DFT results

A (101̄0) slab of 6H-ZnSe (outermost layer ZnSe, subsurface ZnSe) was studied in DFT (r2SCAN), where its directionally averaged tensile surface stress equals -0.1 N/m.
A random substitutional alloy of MgₓZn₁₋ₓTe (x = 0.244) [F4̄3m] was studied in r²SCAN+rVV10, where its mixing energy equals 12.7 meV per atom, its symmetric Margules parameter W equals 0.137 eV per shared site, its density equals 5.18 g/cc and its V/V_Vegard − 1 equals 0.0 %.
The (111) surface of ZnMo2O4 [Fd-3m] (ending in half a plane of Mo over Zn, from the bulk band edges) was studied in r²SCAN+U, where its EA equals 1.43 eV.
Within hybrid DFT (HSE06), the complex formed by As substituting for Si and a vacancy on the C sublattice in 4H-SiC is found to have a trap level E_t − E_v (1-/0) of 2.40 eV and a trap depth E_c − E_t (1-/0) of 0.74 eV.
Within DFT (r2SCAN), a random substitutional alloy of Cu₂Zn₀.₂₅Fe₀.₇₅SiS₄ [Pmn2₁] is found to have an E_f of -0.60 eV atom⁻¹.
Within hybrid DFT (HSE06), a (130) slab of ZrBaGeO₅ [C2/c] (outermost layer 2 O, subsurface O, from the bulk band edges) is found to have an IP of 7.50 eV.
Within r²SCAN with HSE06 band edges, a vacancy on the Sb sublattice in ullmannite-type IrSbSe (remark: further charges may be stable) is found to have a trap level E_t − E_v (1+/2+) of 0.17 eV, a trap depth E_c − E_t (1+/2+) of 1.74 eV, a trap level E_t − E_v (0/1+) of 0.73 eV, a trap depth E_c − E_t (0/1+) of 1.17 eV, a trap level E_t − E_v (1-/0) of 1.03 eV and a trap depth E_c − E_t (1-/0) of 0.87 eV.
The (100) surface of TbN [Fm-3m] (ending in TbN over TbN) was studied in DFT (r2SCAN) (remark: 4f levels left out), where its directionally averaged tensile surface stress equals 2.4 N/m.
Na₂ZrO₆H₆ [P3̄] was studied in r²SCAN+rVV10, where its strain ε of the layer when freed from the bulk equals 0.0 %, its bulk interlayer spacing equals 4.68 Å and its shortest interlayer contact equals 1.98 Å.
Within r²SCAN+rVV10, the (211) surface of TlSe-type InGaSe2 [I4/mcm] (ending in InGa over Se) is found to have a directionally averaged tensile surface stress of -0.1 N/m.
Within r²SCAN+U, the (001) surface of Ba2Ni2ClF7 [P21/m] (ending in Cl over Ba) is found to have a filled surface-state level above E_v of 0.13 eV, an unoccupied surface-state depth (E_c − E_ss) of 0.32 eV and a directionally averaged tensile surface stress of 0.5 N/m.
Sn substituting for In in In₂GeSe [I4̄2d] was studied in hybrid DFT (HSE06), where its trap level E_t − E_v (0/1+) equals 0.49 eV and its trap depth E_c − E_t (0/1+) equals 0.00 eV.
Within r²SCAN with HSE06 band edges, Sn on Bi's site in SrBiO2Br [Cmcm] is found to have a no. of unpaired electrons for defect charge +1 of 0.00, a no. of unpaired electrons for defect charge 0 of 1 and a no. of unpaired electrons for defect charge -1 of 0.00.
A (001) slab of Au₂CaGe₂ [I4/mmm] (outermost layer a half layer of Au, subsurface Ge) was studied in DFT (r2SCAN), where its outward displacement of the outermost Au atoms relative to the slab centre equals -0.68 Å.
A neutral vacancy on the Sb sublattice in Al₂SbAs [I4̄2d] (Sb-rich) was studied in r²SCAN+rVV10, where its formation enthalpy equals 4.14 eV.
A (011̄2) slab of ScInB₂O₆ [R3̄] (outermost layer a half layer of B₂O₂, subsurface 2 O) was studied in DFT (r2SCAN), where its specific surface energy equals 1.08 J m⁻².
Within DFT (r2SCAN), the (101) surface of SrMgSn [Pnma] (ending in SrSn over Sr) is found to have a directionally averaged tensile surface stress of 0.4 N/m.
Within DFT (r2SCAN), a neutral Ru vacancy in RuAl6 [Cmcm] (Ru-rich) is found to have an unrelaxed defect formation energy of 4.22 eV and a total magnetic moment change ΔM of 0.0 μ_B.
Within DFT (r2SCAN), a (100) slab of In₂Rh [P4/mmm] (outermost layer a half layer of In, subsurface RhIn) is found to have an electron work function of 4.17 eV.
A (010) slab of MgAg₂GeS₄ [Pmn2₁] (outermost layer Ag₂S₂, subsurface GeS, from the bulk band edges) was studied in hybrid DFT (HSE06), where its IP equals 6.20 eV.
The (10-14) surface of AgMn3Cr8S16 [R3m] (ending in 4 S over 4 Cr, 4 S and 2 Mn and, on the other side, ending in AgMn over 4 S and Cr4S4) was studied in DFT (r2SCAN), where its mean E_surf equals 0.74 J m⁻² and its isotropic part of the mean tensile surface stress equals 0.4 N/m.
Within DFT (r2SCAN), a (100) slab of Be₁₃Ca [Fm3̄c] (outermost layer a half layer of Ca, subsurface 2 Be) is found to have an electron work function of 3.40 eV.
A random alloy of In0.867Sc0.133N [P63mc] was studied in DFT (r2SCAN), where its E_f equals -0.33 eV atom⁻¹.
Within hybrid DFT (HSE06), Se vacancy in Ag2Ga2Se3S [C2] (site 4c at 0.24 0.24 0.27) is found to have a trap level E_t − E_v (0/2+) of 0.73 eV, a trap depth E_c − E_t (0/2+) of 0.92 eV, a trap level E_t − E_v (1-/0) of 1.35 eV and a trap depth E_c − E_t (1-/0) of 0.29 eV.
Within hybrid DFT (HSE06), a (001) slab of AlMg₂AgSe₄ [I4̄2m] (outermost layer a half layer of Mg, subsurface 2 Se, from the bulk band edges) is found to have an IP of 7.53 eV.
A (311̄) slab of Ti₂ThO₆ [C2/c] (outermost layer 2 O, subsurface O) was studied in DFT (r2SCAN), where its outward displacement of the outermost O atoms relative to the slab centre equals 0.00 Å.
A neutral vacancy on the S sublattice in MoWS₄ [P6̄m2] (Wyckoff site 2g, x = 0, y = 0, z = 0.38, sulfur-rich environment) was studied in r²SCAN+rVV10, where its unrelaxed defect formation energy equals 3.27 eV and its total magnetic moment change ΔM equals 0.0 μ_B.
Within hybrid DFT (HSE06), a (110) slab of TiZr₃Ba₄O₁₂ [I4mm] (outermost layer a half layer of O, subsurface Ba₂ZrTiO₂, from the bulk band edges) is found to have an IP of 6.74 eV.
A (101̄1) slab of Sn₃La₅ [P6₃/mcm] (outermost layer La, subsurface Sn) was studied in DFT (r2SCAN), where its electron work function equals 2.94 eV.
Within hybrid DFT (HSE06), a random substitutional alloy of InₓAl₁₋ₓP (x = 0.631) [F4̄3m] is found to have an energy of the lowest conduction state at X above the VBM of 2.31 eV.
Within r²SCAN with HSE06 band edges, C on O's site in As2O5 [P212121] (site 4a at 0.21 0.22 0.25, in equilibrium with the phases into which the crystal would decompose) (remark: further charges may be stable) is found to have a defect formation energy at mid-gap of 4.71 eV.
Within hybrid DFT (HSE06), a (100) slab of ScBiBa₂O₆ [Fm3̄m] (outermost layer Ba₂O₂, subsurface BiScO₄, from the bulk band edges) is found to have an EA of 1.46 eV.